A Zn atom (bonded to 3 O; to 4 O without the defect; 2.92 Å from the defect) at an O vacancy (charge 0; the missing O was bonded to 1 In and 2 Zn; nearest metals In at 1.7 Å, Zn at 1.7 Å, Zn at 2.9 Å, Ga at 3.1 Å and Ga at 3.3 Å) in amorphous InGaZnO4 of low density (5.24 g/cm³) was studied in HSE06 on r2SCAN geometries (remark: such values missed their lab check; a learned potential made the glass), where its nuclear quadrupole coupling constant C_Q of ⁶⁷Zn equals 52.6 MHz.